Sn_4/β-Si$_{3}$N$_{4}$(10$\bar{1}$0) with surface NH$_{2}$ and NH densities of 4.5 and 4.5 nm⁻², respectively, most stable structure located, not reacted with the substrate
functional: rev-vdW-DF2
remark: the same calculation in r2SCAN+rVV10 missed its lab check; may include a change of the surface itself; the program warned about an electronic state
E$_{b}$/n relative to isolated gas-phase atoms (positive = bound): 2.62 eV

supported Sn_4 cluster on the θ-TaN(0001) surface with a complete NH layer in the next N positions, most stable structure located, not reacted with the substrate
functional: PBEsol
remark: the same calculation in r2SCAN+rVV10 missed its lab check; the program warned about an electronic state; an idealized termination
E$_{b}$/n relative to isolated gas-phase atoms (positive = bound): 2.69 eV

a 2-atom Sb cluster on bare Si(100), with buckled dimers (p(2×2)), lowest form found, unreacted with the surface
functional: PBEsol
remark: the same calculation in r2SCAN+rVV10 missed its lab check
E$_{b}$/n relative to isolated gas-phase atoms (positive = bound): 3.95 eV

2-atom Bi cluster on the clean buckled-dimer Ge(100)-p(2×2) surface, most stable structure located, not reacted with the substrate
functional: HSE06+D3(BJ)//r2SCAN+rVV10
remark: the same calculation in r2SCAN+rVV10 missed its lab check
E$_{b}$/n relative to isolated gas-phase atoms (positive = bound): 3.14 eV

2-atom Rh cluster on hydroxylated monoclinic HfO$_{2}$($\bar{1}$11), with 2.3 terminal OH and 2.3 bridging OH per nm², most stable structure located, not reacted with the substrate
functional: HSE06+D3(BJ)//r2SCAN+rVV10
remark: the same calculation in r2SCAN+rVV10 missed its lab check; rests on an intact structure that is metastable against reacting with the surface
E$_{b}$/n relative to isolated gas-phase atoms (positive = bound): 2.62 eV

5-atom Sn nanocluster on the (101) face of α-cristobalite SiO$_{2}$ carrying 2.4 Me3SiO groups/nm² and 2.4 OH groups/nm², most stable structure located, not reacted with the substrate
functional: rev-vdW-DF2
remark: the same calculation in r2SCAN+rVV10 missed its lab check; may include a change of the surface itself; the program warned about an electronic state
E$_{b}$/n relative to isolated gas-phase atoms (positive = bound): 2.57 eV

Nb_6 on graphene, most stable structure located, not reacted with the substrate
functional: PBEsol
remark: the same calculation in r2SCAN+rVV10 missed its lab check; the program warned about an electronic state
E$_{b}$/n relative to isolated gas-phase atoms (positive = bound): 5.28 eV

Pd_6 cluster on TiN(111) with F at 100% of the next-layer N sites, most stable structure located, not reacted with the substrate
functional: RPBE
remark: the same calculation in r2SCAN+rVV10 missed its lab check; rests on an intact structure that is metastable against reacting with the surface; an idealized termination
E$_{b}$/n relative to isolated gas-phase atoms (positive = bound): 1.64 eV
dissociation energy into adsorbed 4-atom and 2-atom clusters: 3.01 eV
dissociation energy into adsorbed 3-atom and 3-atom clusters: 3.47 eV

Nb3 cluster on Pt(111), most stable structure located, not reacted with the substrate
functional: PBEsol
remark: the same calculation in r2SCAN+rVV10 missed its lab check; the program warned about an electronic state
E$_{b}$/n relative to isolated gas-phase atoms (positive = bound): 7.28 eV

Mn4 cluster on defective freestanding 1L-MoS$_{2}$, with 1 of every 16 top-face S atoms missing, most stable structure located, not reacted with the substrate
functional: rev-vdW-DF2
remark: the same calculation in r2SCAN+rVV10 missed its lab check
E$_{b}$/n relative to isolated gas-phase atoms (positive = bound): 2.57 eV